hexagonal TiZnGa intermetallic (P63/mmc) was studied in DFT-LDA, where its mean density of states in a window of roughly ±0.4 eV centred on E_F equals 0.454 states/eV per atom.
orthorhombic Ta2Nb2Mn3Fe intermetallic (Pmm2) ((4,4) superlattice) was studied in DFT (r2SCAN), where its mean density of states in a window of roughly ±0.4 eV centred on E_F equals 0.482 states/eV per atom and its degree of spin polarisation around E_F equals 33.98 %.
tetragonal nickel tin nitride (NiSnN2) (I-42d) was studied in vdW-DF2, where its mean density of states in a window of roughly ±0.4 eV centred on E_F equals 0.706 states/eV per atom.
trigonal zirconium niobium carbide (ZrNbC) (P-3m1) ((2,2) superlattice) was studied in DFT (PBEsol), where its mean density of states in a window of roughly ±0.4 eV centred on E_F equals 0.762 states/eV per atom.
TaNbCo6 (P4/mmm) (2 + 2 superlattice) was studied in HLE17, where its mean density of states in a window of roughly ±0.4 eV centred on E_F equals 0.977 states/eV per atom.
rhombohedral yttrium carbide (Y5C) (R-3m) was studied in DFT (r2SCAN), where its mean density of states in a window of roughly ±0.4 eV centred on E_F equals 1.150 states/eV per atom.
Within DFT (PBEsol), orthorhombic TaNi3AlGa intermetallic (Pmmm) ((1,1) superlattice) is found to have a mean density of states in a window of roughly ±0.4 eV centred on E_F of 0.666 states/eV per atom.
Ti2In (Cmcm) was studied in rev-vdW-DF2, where its mean density of states in a window of roughly ±0.4 eV centred on E_F equals 1.096 states/eV per atom.